Q: What does PET-OMat-S (machine-learned potential) give for LaCo₂SnSi [I4mm, No. 107] (at the lattice parameters of LaCo₂SiGe) (remark: without LO-TO splitting)?
A: The top zone-centre optical mode is 415 1/cm.

Task: estimate the PET-MAD-S 1.6 (machine-learned potential) result for Ca₄Cu₃AuGa₂ [Cm, No. 8] (+2% biaxial (001) strain at constant perpendicular cell length) (remark: without LO-TO splitting).
Answer: top zone-centre optical mode 206 1/cm

Q: What does PET-MAD-S 1.6 (machine-learned potential) give for MgHg₅Se₄Te₂ [P3m1, No. 156] (ε_biax = +1% in the (0001) plane) (remark: without LO-TO splitting)?
A: The top zone-centre optical mode is 253 1/cm.

Task: estimate the PBEsol result for K₂HgSiSe₄ [I4̄2m, No. 121] (remark: without LO-TO splitting).
Answer: top zone-centre optical mode 390 1/cm

Q: What does r²SCAN give for YSH [P6₃/mmc, No. 194] (ε_biax = +1% in the (112̄0) plane) (remark: without LO-TO splitting)?
A: The top zone-centre optical mode is 1195 1/cm.

Task: estimate the rVV10 result for AlCl₃ [R3̄, No. 148] (at a pressure of 6 GPa) (remark: without LO-TO splitting).
Answer: top zone-centre optical mode 445 1/cm

Task: estimate the PBEsol result for CaAg2SiSTe3 [Cm] (remark: without LO-TO splitting).
Answer: top zone-centre optical mode 477 1/cm

Q: What does PBEsol give for Mg3Zn2O5 [C2/m] (+1.5% biaxial strain in the (010) plane, other dimensions held) (remark: without LO-TO splitting)?
A: The top zone-centre optical mode is 529 1/cm.

Q: What does r²SCAN give for Mn₄Zn₃GaPb₄ [Amm2, No. 38] (remark: not the ground state; without LO-TO splitting)?
A: The top zone-centre optical mode is 211 1/cm.

Task: estimate the r²SCAN result for Au₂InAlS₂Se₂ [P1, No. 1] (remark: without LO-TO splitting).
Answer: top zone-centre optical mode 413 1/cm

Task: estimate the GAM result for In₃AlAs₂Sb₂ [P3m1, No. 156] (-1% uniaxial strain parallel to [0001]) (remark: without LO-TO splitting).
Answer: top zone-centre optical mode 313 1/cm

Q: What does PBEsol give for LaYO₄ [P1, No. 1] (ε_biax = +4.5% in the (010) plane) (remark: without LO-TO splitting)?
A: The top zone-centre optical mode is 857 1/cm.

Q: What does PBEsol give for Sn₄SSe₂Te [P4/mmm, No. 123] (remark: without LO-TO splitting)?
A: The top zone-centre optical mode is 169 1/cm.

Task: estimate the SevenNet-l3i5 (machine-learned potential) result for SrTiP₂O₈ [P3̄, No. 147] (remark: without LO-TO splitting).
Answer: top zone-centre optical mode 1129 1/cm

Task: estimate the GFN1-xTB (tight binding) result for Ga₂Al₂P₃Sb [C2, No. 5] (at a pressure of 1.5 GPa) (remark: without LO-TO splitting).
Answer: top zone-centre optical mode 422 1/cm

Q: What does r2SCAN+D3(BJ) give for Ba₂LaTaO₆ [R3̄, No. 148] (remark: without LO-TO splitting)?
A: The top zone-centre optical mode is 792 1/cm.